DFT results

crystal & space group & case & theory & V/N [Å^3/atom] \\
\hline
RuPdNi2B2 & No. 42 & -1.6% biaxial strain parallel to (010) & r2SCAN & 9.9 \\